First-principles data

CCSD(T)//ωB97X-D3(BJ) run on gas-phase formation of HfCl2I2 and HCl from HfCl3I and HI by protonolysis (remark: the same calculation in ωB97M-V missed its lab check on transition metals' reaction enthalpies) finished: ΔH of reaction at 298 K = 11.7 kJ mol⁻¹
DD-PBE0 on HSE06 geometries run on zinc blende InP, vacancy-Si pair (V_In–Si_In), charge -1, spin 1/2, about C1 symmetry, nucleus: Si with 4 P at 2.24 to 2.33 Å, part of the defect, 4.98 Å from the atom with the most spin (remark: the isotropic part lacks core polarization) finished: ²⁹Si Fermi contact term = 0.64 MHz, anisotropic ²⁹Si hyperfine constant b (A∥ = a + 2b) = -0.11 MHz
r2SCAN+rVV10 run on amorphous SiO2 with 4.1 OH per nm², band of the rock of CH3 bonded to Si (the highest in wavenumber of 3 such; 2 modes per cell) at the reacting site after the step O-H* + SiMe3(NC4H8) → O-SiMe2(NC4H8)* + CH4, 1.5 nm² cell (remark: such values missed their lab check in r2SCAN+rVV10; one small patch, and a learned potential made the glass; the product may have lower forms) finished: intensity-weighted average harmonic wavenumber = 847 1/cm
GGA-PBEsol run on argutite (GeO2), W interstitial (W_i), most stable configuration on the diffusion path (remark: a rival form or path lies close; not checked against measurements) finished: relaxation volume in charge state +3 with the Fermi level at the valence band maximum = 31.5 Å³, charge-state +3 relaxation volume, Fermi level pinned to the conduction band edge = 56.2 Å³
r2SCAN with HSE06 band edges run on rhombohedral LaAlO3 in R-3c, no. 167, substitutional B impurity at the O site (B_O), at the chemical-potential limit giving the lowest formation energy, Δμ(B) = -0.6 eV, Δμ(O) = -5.63 eV (elemental references) (remark: an unsure finite-size correction; not checked against measurements) finished: formation energy at the VBM for charge state +5 = -11.21 eV, formation energy with the Fermi level at midgap = 2.09 eV
r2SCAN with half a core hole run on a-GaZnO (Ga:Zn = 1:2), mean spectrum of 8 random O atoms, pristine structure from quench run 1, 1 eV line broadening, absolute energy scale set by the measured peak of ZnO (remark: such values missed their lab check; a learned potential made the glass) finished: leading-edge position of the O K-edge XAS at σ_abs = 0.25 Mb = 532.47 eV, centre of gravity of the oxygen K-edge X-ray absorption spectrum over 528–548 eV = 539.06 eV, oxygen K-shell absorption peak energy Ep (only peak) = 536.7 eV
GGA-PBEsol run on tetragonal (P42/nmc) ZrO2 with Al on 6.25% of the cation sites and compensating vacancies on 1.56% of the O sites, with the dopants filling adjacent cation planes in turn, normal to the polar phase's c axis, stress-free, Zr30Al2O63 cell (remark: not checked against measurements) finished: mean optical dielectric constant = 5.44
r2SCAN with HSE06 band edges run on Si2CN4 in Aea2, no. 41, substitutional Mo impurity at the C site (Mo_C), chemical potentials referenced to the elemental phases (remark: not converged with the cell's size; not checked against measurements) finished: formation energy with the Fermi level at midgap = 3.19 eV, most stable charge state with the Fermi level at midgap = 0.00 e
r2SCAN+rVV10//rev-vdW-DF2 run on bond cleavage in HCOOH* to yield CHOH* and O* on Rh(211) with an acetylacetonate adlayer of 1.7 ligands nm⁻², 1.78 nm² cell, acac: acetylacetonate (remark: the same calculation in rev-vdW-DF2 missed its lab check on clean surfaces' barriers; any barrier to entering the layer is left out; the slab's lower magnetic state isn't used) finished: transition-state energy relative to the gas-phase reactant = -0.14 eV
r²SCAN run on added nitrogen atom in amorphous Ru80P20, not ZPE-corrected, lowest-energy site of one cell, surrounding Ru atoms at 1.91, 1.91, 1.95 and 1.99 Å (remark: not checked against measurements; a learned potential made the glass) finished: dissolution energy per atom from gaseous N2 at the most stable site = 0.29 eV
RPBE run on diffusion of the pair of substitutional Cl and a vacancy on Si sites along the coincidence interface of tetragonal MoSi2(110) with Si-terminated 3C-SiC(111), 4:9 lattice match, 0.1° rotation, strains of -2% and -2.3% in SiC (remark: the same calculation in r2SCAN missed its lab check; an idealized interface) finished: migration barrier along [-111] = 3.02 eV, migration barrier in the plane, perpendicular to [-111] = 3.02 eV, lowest activation energy for migration along the boundary minus that in the bulk = 1.65 eV, migration barrier in the easiest direction minus the bulk's, plus the segregation energy = -1.26 eV
r2SCAN+rVV10 run on GeSe2 (amorphous), one NH3 molecule, most stable site in a single supercell, center 2.51 Å from the nearest unperturbed host atom, shortest guest–host distance d(N–Se) = 2.71 Å, static (remark: a learned potential made the glass; counted from a lower form of the glass) finished: net molecular charge (Bader) = 0.06 e, longest molecular bond length = 1.021 Å, maximum atomic displacement of the glass = 1.86 Å, deformation energy of the glass = 0.03 eV
r²SCAN run on a-InZnO (In:Zn = 5:1), In atom (bonded to 5 O; 3.66 Å from the defect) at interstitial H (charge +1; as a hydroxyl; nearest metals Zn at 2.3 Å, In at 2.4 Å, In at 2.4 Å, In at 2.6 Å and In at 3.7 Å) (remark: not checked against measurements; a learned potential made the glass; without the cell's charged background, about 0.2 eV higher per unit of positive charge; with the core hole its sign may differ) finished: initial-state In 1s core-level shift (CLS) from the mean In binding energy in the defect-free film = -0.09 eV, initial-state contribution to the In 1s binding energy shift, referenced to the same atom with no defect present = 0.06 eV
HSE06-D3(BJ)//r2SCAN+rVV10 run on β-Si3N4(0001) functionalized with 6.0 NH2 and 6.0 NH per square nanometer, reaction N-H* + N-Ta(NMe2)4* → (N)2Ta(NMe2)3* + HNMe2 (later ligand exchange; following N-H* + Ta(NMe2)5 → N-Ta(NMe2)4* + HNMe2; the grafted Ta is bonded to one NH of the surface), 1.50 nm² supercell (remark: not checked against measurements) finished: energy of reaction to the separated products at the best site found = 0.57 eV
r2SCAN molecular dynamics run on reconstructed OH-terminated amorphous InGaZnO4 after addition of HCl at 6.9 per nm², recoil ejection of ZnCl2 from the surface, COM kick to ZnCl2 along the outward normal, E_recoil = 2.843 eV, 2 Zn-Cl bonds to slab, group's Zn at depth 2.13 Å from topmost atom, A_cell = 1.16 nm², T = 0 K, one run (remark: may be off, as the trajectory didn't conserve energy well; a learned potential made the glass) finished: greatest atomic displacement in the substrate at the instant the recoiling ZnCl2 escapes = 1.20 Å
HSE06 on r2SCAN geometries run on amorphous multicomponent oxide with In, Ga and Zn cations in a mole ratio of 1:1:4, Zn atom (neighbours O at 1.84, 1.85 and 1.96 Å; nearest metal Zn at 2.77 Å; 3.69 Å from the defect) at an O vacancy (charge +2; the missing O was bonded to 1 Ga and 3 Zn; nearest metals Ga at 1.8 Å, Zn at 2.0 Å, Zn at 2.3 Å, Zn at 2.5 Å and Ga at 2.9 Å) (remark: such values missed their lab check; a learned potential made the glass) finished: C_Q (e²qQ/h) of ⁶⁷Zn = 55.8 MHz, quadrupole asymmetry parameter η = 0.55